Simulation summary

PBE0-D3(BJ) gives the gas-phase reaction ScCp2(hmds) → ScCp2 + hmds (hmds: bis(trimethylsilyl)amido) a Sc-N distance to the leaving ligand in the reactant of 2.062 Å, a total Wiberg-Mayer bond order to the leaving ligand of 0.69, a relaxed force constant of the bond that breaks of 175 N/m, a Bader charge on the leaving ligand in the reactant of -0.69 e and an electronic dissociation energy to unrelaxed fragments of 463 kJ/mol.